Calculated properties

formula & symmetry & system & theory & remark & ¹⁷⁷Hf Fermi contact hyperfine interaction [MHz] & b(¹⁷⁷Hf) in A∥ = a + 2b [MHz] \\
\hline
monoclinic hafnium oxide & No. 14 & (Vac_O + In_Hf) complex, charge -2, spin 1/2, on the O site with 3 Hf at a mean 2.08 Å, about C1 symmetry, nucleus: Hf with 7 O at 2.04 to 2.26 Å, 3.57 Å from the atom with the most spin & PBEsol on HSE06 geometries & hardly checked against measurements for such a metal; the orbital term is left out, and may be large; the isotropic part lacks core polarization & 9.31 & -0.32 \\
HZO (HfZrO₄) & No. 7 & (Oᵢ + Oᵢ) complex, polar orthorhombic phase, Hf and Zr in alternate (001) planes, charge +1, spin 1/2, about C1 symmetry, nucleus: Hf with 8 O at 2.05 to 2.36 Å, 2.19 Å from the atom with the most spin & PBEsol on HSE06 geometries & this charge is never the stable one; the isotropic part lacks core polarization & -7.50 & -0.33 \\
hafnium silicate (HfSiO₄) & No. 141 & (Hᵢ + Vac_Hf) complex, charge 0, spin 1/2, about C1 symmetry, nucleus: Hf with 8 O at 2.11 to 2.27 Å, 4.17 Å from the atom with the most spin & PBEsol on HSE06 geometries & this charge is never the stable one; the isotropic part lacks core polarization & -1.56 & 0.18 \\